First-principles data

compound & space group & case & theory & remark & result \\
\hline
Ge dangling bond back-bonded to three Ge atoms near the GeO$_{2}$/Ge(001) interface & - & 1.5 Å into the Ge from interface 2, total charge 0, reaction: Ge• + HF → Ge-F + H & HISS & one path at one site in one model; the released atom ends up bonded, not free; the reactants have a lower arrangement; not checked against measurements & reaction energy 0.50 eV \\
bare TiN(100) surface & - & C atom (bonded to 3 H and N; one of 6 alike) of intact adsorbed SiH(NMe2)3, at a coverage of 0.86/nm² & r²SCAN ΔSCF on r²SCAN+rVV10 geometries & not checked against measurements; the hole is probably overscreened in this small cell & C 1s core-level shift relative to C bonded to 3 H and N in gas-phase SiH(NMe2)3, with the work function of the adsorbate-free surface added -1.74 eV; final-state (screening) part of the C 1s shift (relative to C bonded to 3 H and N in gaseous SiH(NMe2)3, after adding the adsorbate-free surface's work function) -2.02 eV \\
reaction Ru(CH3C(CH2)CHC(CH2)CH2)(EtCp)* → Ru(EtCp)* + CH3C(CH2)CHC(CH2)CH2* on Ru(10-15) & - & - & rev-vdW-DF2 & - & Ru–C distance in the transition state, breaking bond 2.54 Å; rigid-slab imaginary frequency at the first-order saddle point, given as a positive number 126 cm⁻¹; net Bader charge on the adsorbate in the activated complex -0.74 e; zero-point energy correction to the forward activation energy -0.01 eV \\
one W atom on free-standing monolayer 1H-MoS2 with two S vacancies, one in each face and as close as they can be, at 4% biaxial tension & - & where it lands & r²SCAN+rVV10 & - & Q$_{B}$(W) 0.32 e; Hirshfeld atomic spin moment, W 0.00 μ_B; total spin moment M$_{tot}$ 0 μ_B; d$_{min}$(W–Mo) 2.40 Å; d$_{min}$(W–S) 2.65 Å \\
tetragonal (P4mm) BaTiO$_{3}$(001) sandwiched between SrO-terminated SrRuO$_{3}$(001) electrodes under short-circuit conditions & - & monodomain ferroelectric of 17 cation planes with TiO$_{2}$ terminations, biaxially strained by -3%, cubic-perovskite-type SrRuO$_{3}$ epitaxially strained to it, atomically sharp interfaces & r²SCAN+rVV10 & not checked against measurements; carriers spilled into the film in r2SCAN+rVV10, so barriers and fields reflect a pinned band edge, not the interface & P$_{⊥}$(mid-film)/P$_{⊥}$(bulk) 81 % \\
non-crystalline Al$_{2}$O$_{3}$ with 7.2 surface OH groups per square nanometer & - & reaction [C5H9O2]* + Mo(CO)6 → [C5H9O2]Mo(CO)5* + CO at a full inhibitor layer of pivalic acid (bound by tBuCOOH + OH* → C5H9O2* + H2O; 3.6 per nm²), surface cell area 1.11 nm² & r²SCAN+rVV10 & one patch of a glass that a learned potential made; the slab has a lower form & transition-state Bader charge of the reacting O atom -1.26 e; transition-state Bader charge of the reacting Mo atom 1.42 e; transition-state Bader charge of the reacting C atom 1.16 e \\
elementary step Al(CH$_{3}$)$_{3}$Br* + * → Al(CH$_{3}$)$_{2}$Br* + CH$_{3}$* on Al-terminated Al$_{3}$Ta(110) & - & - & harmonic transition-state theory on RPBE//rev-vdW-DF2 & - & log10(k$_{f}$/s⁻¹) at 200 °C 9.1; log10(k$_{f}$/s⁻¹) at 300 °C 9.7; log10(k$_{f}$/s⁻¹) at 400 °C 10.2; 300 °C reverse rate constant per site at unit coverages, log10(k/s⁻¹) 6.4 \\
monoclinic ZrO$_{2}$ & - & nitrogen-hydrogen pair (N$_{O}$–H$_{i}$), lowest-energy configuration for each charge state & r²SCAN & not checked against measurements & lowest principal value of the force dipole tensor at defect charge q = 0 (positive when it dilates the crystal) -1.4 eV; P$_{2}$ (q = 0), elastic dipole tensor eigenvalue with P$_{1}$ ≤ P$_{2}$ ≤ P$_{3}$ (positive for expansion) 1.8 eV; largest principal value of the elastic dipole tensor in charge state 0 (positive for lattice expansion) 6.2 eV \\
TiO$_{2}$ (anatase) with mixed substitutional and interstitial Ga doping (3 in place of Ti and 1 interstitial per 16 f.u.) & - & lowest-energy config. found, stress σ = 0, s.g. P1, ideal anatase axes a ≤ b & LDA & not checked against measurements; includes local shifts around the defects & site-averaged Ti polar displacement δ$_{a}$ 0.005 Å; mean Ti polar displacement along the b axis 0.009 Å; c component of the average Ti polar displacement 0.014 Å; P$_{ionic}$ from formal oxidation states 7.2 μC/cm2 \\
beta-Ga$_{2}$O$_{3}$ & C2/m, monoclinic & silicon-vacancy pair (Si$_{Ga}$–Va$_{Ga}$), in the energetically most favorable arrangement on its migration route & GGA-PBEsol & depends on the cell's size; a rival form or path lies close; not checked against measurements & lowest eigenvalue of the elastic dipole tensor in charge state -2, with the Fermi level at the VBM (positive for lattice expansion) -19.4 eV; intermediate principal value of the elastic dipole tensor (positive = expansive) for charge state -2, Fermi level at the VBM -0.4 eV; maximum principal elastic dipole, charge -2, E$_{F}$ − E$_{VBM}$ = 0 (positive for expansion) 2.8 eV \\
bare Cu(111) & - & surface Cu atom (bonded to 9 Cu, and to N of the adsorbate; 0.1 Å above the adsorbate-free surface's top heavy atom) beside reacted N2O (split into N2 (on Cu) and O (on Cu)), coverage 1.14 per nm² & RPBE ΔSCF on r²SCAN+rVV10 geometries & other products may be lower & copper 2p3/2 electron binding energy below the Fermi level after calibration against a single experimental peak 932.84 eV; Cu 2p3/2 relative binding energy (substrate line set to zero) 0.03 eV \\
monoclinic HfO$_{2}$ & P2$_{1}$/c, monoclinic & sodium replacing hafnium (Na$_{Hf}$), total spin moment of 1 μB in the 0 charge state and 0 μB in the -1 charge state, with a metastable structure in the 0 charge state & HISS & the host also self-traps holes; such values missed their lab check & vertical optical emission energy, defect to valence band, charge -1 before capture 0.10 eV; vertical absorption energy for exciting a valence band electron to the defect at charge 0 3.25 eV \\
NH$_{2}$/NH-terminated β-Si$_{3}$N$_{4}$(0001) (6.0 NH$_{2}$ nm⁻², 6.0 NH nm⁻²) & - & band of the rock of CH3 bonded to N (mixed with the Hf-N stretch of N bonded to two C and Hf; the 4th highest in wavenumber of 4 such; one mode per cell) at the reacting site after the step N-H* + HfCp(NMe2)3 → N-Hf(C5H5)(NMe2)2* + HNMe2, 1.5 nm² surface cell & r²SCAN+rVV10 & not checked against measurements; the product may have lower forms; less sure, as it couples to atoms that were held & infrared band strength per cell for out-of-plane polarisation 4.4 km/mol \\
N-doped amorphous In-Ga-O (one N_O, In:Ga = 1:2) & - & O site, d(Ga–O) = 1.86, 1.87, 2.06 Å in the defect-free cell & r²SCAN & a learned potential made the glass; not checked against measurements, and a related check on crystals missed; a single hole may be bound too weakly; one site in one model & (+/0) thermodynamic transition level below the conduction band edge 1.15 eV; (0/−) thermodynamic transition level below the conduction band edge 0.70 eV; (+/0) thermodynamic transition level above the valence band edge 0.62 eV; (0/−) thermodynamic transition level above the valence band edge 1.07 eV \\
As-doped wurtzite Al$_{0.67}$Sc$_{0.33}$N (2.08% anion substitution) & - & σ = 0, single SQS configuration, Al$_{32}$Sc$_{16}$N$_{47}$As & HSE & the same calculation in r2SCAN+rVV10 missed its lab check & high-frequency relative permittivity ε$_{∞}$ perpendicular to c 4.86; high-frequency dielectric constant parallel to the c axis 5.12 \\
diamond (C) & - & aluminum at a substitutional site (Al$_{C}$), lowest-energy configuration for each charge state & HSE & a charge isn't stable at this strain & change in defect formation energy at -2% biaxial strain in the (001) plane, most favorable orientation, charge state +1, Fermi level at the VBM 1048 meV; change in defect formation energy at +2% biaxial strain in the (001) plane, most favorable orientation, charge state +1, Fermi level at the VBM -872 meV; formation enthalpy change of the defect in charge state +1 with uniaxial loading along [110] to -1% strain, preferred orientation, Fermi energy at the valence-band edge 271 meV \\
Al(C$_{2}$H$_{5}$)$_{3}$ adsorbed on the Al/Sc-terminated (111) surface of Al$_{3}$Sc precovered with Al at 16.4 nm⁻² & - & supercell area of 1.16 nm² & rev-vdW-DF2 & the surface itself rearranges; an adsorbed state may be short-lived & nearest-neighbor distance from adsorbate Al to surface Al 2.64 Å; shortest C–Al bond length between adsorbate and surface 2.09 Å; longest Al–C bond in the adsorbed species 2.44 Å; d$_{max}$(C-C) within the adsorbate 1.54 Å \\
bare Cu(111) vs. a-SiO$_{2}$ (4.1 OH/nm²) & - & initial uptake of (cyclopentadienyl)tris(dimethylamido)hafnium after the inhibitor hexanethiol (100 Pa; a layer with a one-molecule gap in each cell wherever it stays), precursor pressure at the surface 10 Pa & transition-state theory on rev-vdW-DF2//r²SCAN+rVV10 (no better than guessing on published processes) & this method missed its lab check on sticking probabilities; first steps on ideal surfaces, not a film's selectivity; one patch of a glass that a learned potential made; the slab has a lower form; this approach missed its lab check on selectivity; uptake on Cu(111) is rough & base-10 logarithm of the uptake rate on Cu(111) relative to SiO$_{2}$ at 150 °C -46.0; base-10 logarithm of the uptake rate on Cu(111) relative to SiO$_{2}$ at 250 °C -38.5 \\
the gas-phase dissociation Sb(CF3) → Sb + CF3 & - & - & B2GP-PLYP-D3(BJ)//ωB97X-D3(BJ) & not checked against measurements & bond dissociation energy at 0 K 1.98 eV \\
gas-phase reaction RhCp(CO)(py) → RhCp(py) + CO & - & py: pyridine & a collision-limit estimate on CCSD(T)//PBE0-D3(BJ) & not checked against measurements & log10 of an upper bound on the high-pressure rate constant in s⁻¹ at 200 °C 5.1; log10 of an upper bound on the high-pressure rate constant in s⁻¹ at 300 °C 7.3; log10 of an upper bound on the high-pressure rate constant in s⁻¹ at 400 °C 8.8 \\
the reaction TaCp(NH)(CO)* → TaCp(CO)* + NH* on N-terminated ε-TaN(10-11) & - & - & harmonic transition-state theory on r²SCAN+rVV10//rev-vdW-DF2 & the same calculation in rev-vdW-DF2 missed its lab check on barriers; the saddle has no imaginary mode on a rigid slab; the barrier may be too low, as DFT didn't follow the whole path & log10(k$_{f}$/s⁻¹) at 200 °C 8.3; log10(k$_{f}$/s⁻¹) at 300 °C 9.1; log10(k$_{f}$/s⁻¹) at 400 °C 9.7; 300 °C reverse rate constant per site at unit coverages, log10(k/s⁻¹) 3.5 \\
otherwise hydrogen-covered silicon (110) surface & - & reaction SiH3CH3(g) → SiH2CH3* + H* (dissociative adsorption) at two bonded surface atoms (bare Ge and bare Ge), 1.25 nm² supercell & HSE06-D3(BJ)//r²SCAN+rVV10 & not checked against measurements & E$_{ads}$ before reaction (negative = bound) -0.56 eV; ΔE$_{rxn}$ from the separated reactants to the product -1.91 eV \\
amorphous InGaO_x (In/Ga = 3/1) & - & O atom (bonded to 4 In; 3.82 Å from the defect) at an O vacancy holding two H (charge +2; as one H on metal and a hydroxyl; the missing O was bonded to 1 In and 2 Ga; nearest metals Ga at 1.7 Å, Ga at 2.2 Å, In at 2.4 Å, In at 3.2 Å and Ga at 3.4 Å) & HSE06 on r²SCAN geometries & such values missed their lab check; a learned potential made the glass; includes a lasting rearrangement of the glass & ¹⁷O quadrupolar coupling constant C_Q 1.29 MHz \\
the reaction SiCl* → Cl* + Si* on Si-terminated C54-TiSi2(111) & - & - & harmonic transition-state theory on optB88-vdW//rev-vdW-DF2 & the same calculation in rev-vdW-DF2 missed its lab check on barriers; the surface itself rearranges & 300 °C reverse rate constant per site at unit coverages, log10(k/s⁻¹) 9.5 \\